Simulation summary

orthorhombic NbInO₄ (Cmcm) by PBEsol -> lowest optical phonon at the zone centre (negative if imaginary) 104.5 cm⁻¹, mean lattice thermal conductivity at 300 K 8.924 W/(m K), mean lattice thermal conductivity at 300 K with a single isotope of each element 8.931 W/(m K)
tetragonal YLiSe₂ (I4₁/amd), lattice parameters set to LiYS₂ values by MACE-MPA-0+D3(BJ) (machine-learned potential) -> lowest optical phonon at the zone centre (negative if imaginary) 70.28 cm⁻¹
trigonal PdPtTe₃S (P3m1) by r²SCAN+D3(BJ) -> lowest optical phonon at the zone centre (negative if imaginary) 40.42 cm⁻¹
hexagonal NaBC (P6₃/mmc), +3% (0001) biaxial strain by r²SCAN+D3(BJ)-ATM -> lowest optical phonon at the zone centre (negative if imaginary) 162.6 cm⁻¹, mean electronic relative permittivity 8.036, long-wavelength refractive index (mean over directions) 2.835
monoclinic Au₅Ta (C2/m), +3% (001) biaxial strain by CHGNet 0.3.0 (machine-learned potential) -> lowest optical phonon at the zone centre (negative if imaginary) 16.31 cm⁻¹
WC-type NbN, +2.4% [11-20]/[0001] shear strain by HSE06 -> lowest optical phonon at the zone centre (negative if imaginary) 525.0 cm⁻¹
Fe3Al (Fm-3m), +1% biaxial strain in the (001) plane by PBEsol -> lowest optical phonon at the zone centre (negative if imaginary) 210.0 cm⁻¹
BaSrNiGa (R3m), at 2 GPa by r2SCAN -> lowest optical phonon at the zone centre (negative if imaginary) 47.47 cm⁻¹
monoclinic Ga₂AlInTeSe₃ (Cm), +0.8% (100) biaxial strain by r²SCAN+D3(BJ) -> lowest optical phonon at the zone centre (negative if imaginary) 48.67 cm⁻¹
orthorhombic GaRu₃NbTi (Amm2), ε_[001] = +3%, uniaxial by PBEsol -> lowest optical phonon at the zone centre (negative if imaginary) 118.2 cm⁻¹
tetragonal CdSr₂O₃ (I4/mmm) by PBEsol (remark: doubtful) -> lowest optical phonon at the zone centre (negative if imaginary) 34.47 cm⁻¹
LN-type SnZnO₃, +2.25% [0001] uniaxial strain, lateral dimensions fixed by r2SCAN -> lowest optical phonon at the zone centre (negative if imaginary) 99.34 cm⁻¹, mean electronic relative permittivity 4.398, long-wavelength refractive index (mean over directions) 2.097
rhombohedral NiCaF₆ (R-3) by r2SCAN -> lowest optical phonon at the zone centre (negative if imaginary) 119.2 cm⁻¹, mean electronic relative permittivity 2.703, long-wavelength refractive index (mean over directions) 1.644, birefringence (extraordinary less ordinary index) 0.025
tetragonal Hf₂SrRa₂O₇ (I4/mmm) by PET-MAD-S 1.6 (machine-learned potential) -> lowest optical phonon at the zone centre (negative if imaginary) 32.16 cm⁻¹
SrAuGe3 (I4mm) by PBEsol -> lowest optical phonon at the zone centre (negative if imaginary) 69.78 cm⁻¹
orthorhombic Y₂ZnO₄ (Cmcm) by MACE-MPA-0 (machine-learned potential) -> lowest optical phonon at the zone centre (negative if imaginary) -80.19 cm⁻¹
monoclinic AgNCO (P2₁/m), ε_[100] = -3%, uniaxial by HSE06+D3 -> lowest optical phonon at the zone centre (negative if imaginary) 40.59 cm⁻¹
Cd2ZnSeTe2 (C222) by Stillinger-Weber (force field) (remark: doubtful: it relaxed to a cell whose proportions differ from the given one's by over 8%) -> lowest optical phonon at the zone centre (negative if imaginary) -45.13 cm⁻¹
Zr2TaSi6 (C222) by PET-OMat-S (machine-learned potential) -> lowest optical phonon at the zone centre (negative if imaginary) 105.3 cm⁻¹
rhombohedral Au₃K₃P₂ (R-3m) by MACE-MPA-0 (machine-learned potential) (remark: doubtful: it relaxed to a cell whose proportions differ from the given one's by over 8%) -> lowest optical phonon at the zone centre (negative if imaginary) 18.28 cm⁻¹
InAl5P6 (P3m1) by r2SCAN -> lowest optical phonon at the zone centre (negative if imaginary) 49.98 cm⁻¹, mean lattice thermal conductivity at 300 K 42.66 W/(m K), lattice thermal conductivity across the c axis at 300 K 56.23 W/(m K), mean lattice thermal conductivity at 300 K with a single isotope of each element 42.71 W/(m K)
orthorhombic PtRu₇ (Fmm2) by MACE-MPA-0 (machine-learned potential) -> lowest optical phonon at the zone centre (negative if imaginary) 112.9 cm⁻¹
LuZr3In2 (P-3m1), on the lattice of HfZr3In2 by r2SCAN -> lowest optical phonon at the zone centre (negative if imaginary) 71.05 cm⁻¹
rhombohedral RbSbTe₂ (R-3m) by PBEsol -> lowest optical phonon at the zone centre (negative if imaginary) 57.10 cm⁻¹
rhombohedral Ga₂In₅As₇ (R3m) by PBEsol -> lowest optical phonon at the zone centre (negative if imaginary) 25.49 cm⁻¹, mean lattice thermal conductivity at 300 K 12.50 W/(m K), lattice thermal conductivity across the c axis at 300 K 13.35 W/(m K), lattice thermal conductivity along the c axis at 300 K 10.80 W/(m K), mean lattice thermal conductivity at 300 K with a single isotope of each element 12.54 W/(m K)
tetragonal TaTiSb (I4/mmm) by HSE06 -> lowest optical phonon at the zone centre (negative if imaginary) 98.69 cm⁻¹
tetragonal Nb₂ScLuO₈ (I-4m2), lattice parameters set to LuScV₂O₈ values by r2SCAN -> lowest optical phonon at the zone centre (negative if imaginary) -100.2 cm⁻¹
monoclinic ZnCdCaS₃ (Cm) by r²SCAN+D3(BJ)-ATM -> lowest optical phonon at the zone centre (negative if imaginary) 51.28 cm⁻¹, mean electronic relative permittivity 4.702, long-wavelength refractive index (mean over directions) 2.168
trigonal Sn₂In₃ (P-3m1) by HSE03 -> lowest optical phonon at the zone centre (negative if imaginary) 39.25 cm⁻¹
HfTi2PtS8 (C2/m) by PBEsol -> lowest optical phonon at the zone centre (negative if imaginary) -165.0 cm⁻¹
Mg2CdZn2Te5 (R3m) by r2SCAN -> lowest optical phonon at the zone centre (negative if imaginary) 22.33 cm⁻¹
trigonal CaBaLi₂P₂ (P-3m1) by optB88-vdW -> lowest optical phonon at the zone centre (negative if imaginary) 85.52 cm⁻¹